First-principles data

When the vacancy-Nb pair (V<sub>Hf</sub>–Nb<sub>Hf</sub>) in monoclinic hafnium oxide is calculated with hybrid DFT (HSE06) (remark: Nb_Hf–v_Hf can rearrange into a lower defect; v_Hf(-4) may not be converged), the pairing energy for (Nb<sub>Hf</sub>–V<sub>Hf</sub>)[-3] from Nb<sub>Hf</sub>[+1] + V<sub>Hf</sub>[-4] (energy released on pairing) is 1.41 eV.